Calculated properties

compound  symmetry  theory  result
Pt2AuGa  P4/mmm  r2SCAN  per-atom electron population of the occupied Ga(4p) states 2.2; occupied Ga 4p band centre relative to E<sub>F</sub> -5.30 eV
Y3CoGa3  C2/m  r2SCAN  per-atom electron population of the occupied Y(4d) states 2.0; occupied Y 4d band centre relative to E<sub>F</sub> -1.78 eV; per-atom electron population of the occupied Co(3d) states 7.7; occupied Co 3d band centre relative to E<sub>F</sub> -2.03 eV; per-atom electron population of the occupied Ga(4s) states 1.1; occupied Ga 4s band centre relative to E<sub>F</sub> -6.36 eV
Li6Ge2O7  P21/c  r2SCAN  per-atom electron population of the occupied Ge(4s) states 0.5; germanium 4s band centre (filled states only, valence band top at zero) -6.23 eV; per-atom electron population of the occupied Ge(4p) states 1.0; germanium 4p band centre (filled states only, valence band top at zero) -3.32 eV; per-atom electron population of the occupied O(2p) states 5.2; oxygen 2p band centre (filled states only, valence band top at zero) -1.63 eV
PbYCuSe<sub>3</sub>  Cmcm, #63  r2SCAN  per-atom electron population of the occupied Se(4p) states 4.7; selenium 4p band centre (filled states only, valence band top at zero) -2.72 eV